First-principles data

Ca2MoO5 (C2), -2.25% biaxial strain in the (001) plane / HSE / calculated E_gap 4.55 eV
NaAgRuCl6 (P312) / PBEsol+DMFT / largest paramagnetic-state d-shell local moment at long times 1.740 μB / maximum instantaneous local moment of a d shell 2.117 μB